Calculated properties

ordered HgS₀.₂₅Se₀.₅Te₀.₂₅ [I4̄2m, No. 121] by hybrid DFT (HSE06) → calculated gap between filled and empty levels 0.000 eV
GeBi₂Te₄ [R3̄m, No. 166], palladium-on-germanium substitution (PdGe), 1 in 4 by hybrid DFT (HSE06) → calculated gap between filled and empty levels 0.398 eV, net spin moment of the cell 2 μB, largest spin moment on one atom 0.700 μB
In₇As₄Sb₃ [R3, No. 146] by DFT (r2SCAN) → calculated gap between filled and empty levels 0.000 eV
AgCuZnSiTe4 [I-4], Ge substituting for Si, 1 in 4 by SG4 → calculated gap between filled and empty levels 0.000 eV